DFT results

* H/Si0.5Ge0.5(100)-(2×1) (two H per dimer, one on each atom), reaction Ge-H* + HfCl4 → Ge-Cl* + HfHCl3, 1.22 nm² cell: r2SCAN+rVV10 (remark: not checked against measurements; one random arrangement of the alloy) ΔE_rxn (separated reactants → adsorbed products) 0.53 eV, reaction energy including product desorption, relative to the separated reactants 1.35 eV, desorption energy of the gaseous by-product 0.82 eV
* gaseous FeCl3, name: iron trichloride: ωB97X-D3(BJ) distance between the central Fe atom and a coordinating Cl atom 2.122 angstrom, ∠Cl–Fe–Cl 120 deg
* gaseous SFCl, name: chlorofluorosulfur: ωB97M-V without VV10//ωB97X-D3(BJ) net dipole moment 0.85 D
* wurtzite GaN with Li on 12.5% of the cation sites and Ti on 25% of the cation sites, stress-free, one quasi-random Ga30Ti12Li6N48 cell, single domain: HSE (remark: the same calculation in r2SCAN+rVV10 missed its lab check; functionals disagree widely) piezoelectric charge constant d33 6.0 pm/V, d33,f of a substrate-clamped film along the c axis 3.89 pm/V
* Si–Si bond cleavage in the silicon cluster model Si(SiH3)F2-SiH3 by aqueous HO2⁻ with the O–O bond left intact, 3 further explicit waters, etchant at 1 mol/L, associative path: r2SCAN-D4/SMD//B3LYP-D4 (remark: this method missed its lab check) reactant-complex free energy at 25 °C, referenced to the free reactants 18.9 kJ/mol, ΔG(separated reactants → intermediate adduct) at 25 °C -50.2 kJ/mol, Gibbs energy of the second transition state relative to the separated reactants (Si-O forms, Si-Si breaks and H transfer, 25 °C) 5.6 kJ/mol, G(product complex) − G(separated reactants) at 25 °C -148.5 kJ/mol
* ferroelectric LiO3Ta [R3c, rhombohedral], Mo_{i} defect, with the pure elements as reservoirs: rev-vdW-DF2 with HSE06 band edges (remark: a lower state may be missing; an unsure finite-size correction; the guest may have taken a host atom's site; not checked against measurements) midgap formation energy -0.71 eV, lowest-formation-energy charge state at midgap 5 e
* SiF3-H + H2O2 reaction (Si–H oxidation, aqueous), 3 further explicit waters, etchant at 1 mol/L, multistep oxidation: ωB97M-V/C-PCM//B3LYP-D4 (remark: this method missed its lab check) reactant-complex free energy at 25 °C, referenced to the free reactants 29.4 kJ/mol, ΔG(separated reactants → intermediate adduct) at 25 °C 36.8 kJ/mol, G(TS2) − G(separated reactants) for H–O bond making, Si–H and O–O bond breaking and H transfer at 25 °C 80.0 kJ/mol, G(product complex) − G(separated reactants) at 25 °C -421.5 kJ/mol
* amorphous Ga-Zn mixed oxide with a molar Ga-to-Zn ratio of 5:1, O atom (bonded to 1 Ga and 3 Zn; 2.28 Å from the defect) at interstitial H (charge +1; as a hydroxyl; nearest metals Ga at 2.5 Å, Ga at 2.5 Å, Zn at 2.5 Å, Zn at 2.5 Å and Ga at 2.6 Å): r²SCAN (remark: such values missed their lab check; a learned potential made the glass; includes a lasting rearrangement of the glass) ¹⁷O quadrupolar coupling constant C_Q -1.95 MHz, ηQ 0.77